Task: estimate the r²SCAN result for monoclinic Sb7 Sn1 Zr4 (Pm, #6).
Answer: resistivity–mean free path product along the worst axis 213 ×10⁻¹⁶ Ω m²

Task: estimate the r²SCAN result for monoclinic Al1 Cu7 Se8 (C2, #5).
Answer: plasma energy 2.89 eV, root-mean-square Fermi velocity 3.06 ×10⁵ m/s, product of electrical resistivity ρ and carrier mean free path λ 20.6 ×10⁻¹⁶ Ω m², lowest Drude plasma frequency 2.57 eV, largest principal plasma frequency 3.24 eV and ρλ along the most favorable axis 18.5 ×10⁻¹⁶ Ω m²

Task: estimate the r2SCAN+U result for monoclinic O6 S2 Ti1 (P2₁/c, #14).
Answer: titanium 3d occupation number per atom 1.9, VBM-referenced center of mass of the occupied Ti 3d partial DOS -4.40 eV, sulfur 3p occupation number per atom 2.0, VBM-referenced center of mass of the occupied S 3p partial DOS -5.36 eV, oxygen 2p occupation number per atom 4.8 and VBM-referenced center of mass of the occupied O 2p partial DOS -3.79 eV

Q: What does r²SCAN give for tetragonal Al2 Co1 Ni1 (P4/mmm, #123)?
A: The bulk modulus B0 is 178 GPa.

Q: What does r²SCAN give for cubic Au1 Ga1 Sc1 Zn1 (F-43m, #216)?
A: The DOS at the Fermi level (SOC included) is 0.28 per eV per atom.

Q: What does r2SCAN+rVV10 give for tetragonal In1 P1 (P4₂/mnm, #136)?
A: The indium 5s occupation number per atom is 1.0, the VBM-referenced center of mass of the occupied In 5s partial DOS is -5.95 eV, the indium 5p occupation number per atom is 1.7, the phosphorus 3p occupation number per atom is 3.9 and the VBM-referenced center of mass of the occupied P 3p partial DOS is -2.46 eV.

Q: What does r2SCAN+rVV10 give for monoclinic Br5 Sb1 Tl2 (C2, #5)?
A: The thallium electric field gradient (Vzz) is 3.39 ×10²¹ V/m², the electric field gradient asymmetry η at the thallium nucleus is 0.61, the antimony electric field gradient (Vzz) is 1.23 ×10²¹ V/m², the electric field gradient asymmetry η at the antimony nucleus is 0.49, the size of the Sb NMR quadrupolar coupling CQ is 16.2 MHz and the maximum antimony nuclear quadrupole resonance (NQR) frequency is 4.65 MHz.

Q: What does r²SCAN give for monoclinic Fe3 Ir1 Pt6 (P2₁/m, #11)?
A: The volume magnetization μ0M is 1.05 T and the spin polarization at the Fermi level is -26 %.

Task: estimate the r²SCAN result for tetragonal Ba1 Ni1 Sn3 (I4mm, #107).
Answer: average atomic basin volume of barium from Bader analysis 26.5 Å^3, average atomic basin volume of nickel from Bader analysis 17.8 Å^3 and average atomic basin volume of tin from Bader analysis 27.9 Å^3

Task: estimate the r²SCAN result for tetragonal Pd2 Ti3 (P4/mmm, #123).
Answer: elastic tensor component C11 245 GPa, elastic tensor component C12 65.6 GPa, elastic tensor component C13 134 GPa, elastic tensor component C33 215 GPa, elastic tensor component C44 80.5 GPa and elastic tensor component C66 27.5 GPa

Q: What does r2SCAN+rVV10 give for orthorhombic Ca1 Sb2 Sn2 (Cmcm, #63)?
A: The formation energy per atom is -0.3 eV per atom.

Task: estimate the r²SCAN result for tetragonal Ca5 Mg4 Zn1 (P4/mmm, #123).
Answer: mean Bader effective charge QB of Ca 1.22 e, mean Bader effective charge QB of Mg -1.13 e and mean Bader effective charge QB of Zn -1.56 e

Task: estimate the r²SCAN result for tetragonal Au2 Mg1 Pt1 (I-4m2, #119).
Answer: Pt 5d partial density of states at the Fermi level per eV per Pt atom 0.18 and Au 5d partial density of states at the Fermi level per eV per Au atom 0.056

Q: What does r²SCAN give for monoclinic Ca2 In1 Rh2 (C2/c, #15)?
A: The real part ε1 of the complex permittivity for 633 nm light is -0.46 and the imaginary permittivity ε″ at 633 nm is 20.

Task: estimate the r²SCAN result for tetragonal Ni9 Sc1 Zn2 (P4/mmm, #123).
Answer: plasma energy 3.85 eV, root-mean-square Fermi velocity 3.10 ×10⁵ m/s, product of electrical resistivity ρ and carrier mean free path λ 12.4 ×10⁻¹⁶ Ω m², lowest Drude plasma frequency 3.10 eV, largest principal plasma frequency 4.18 eV and ρλ along the most favorable axis 10.4 ×10⁻¹⁶ Ω m²

Task: estimate the HSE result for C2H6KO10P2V2 (P-1).
Answer: computed minimum direct energy gap 3.51 eV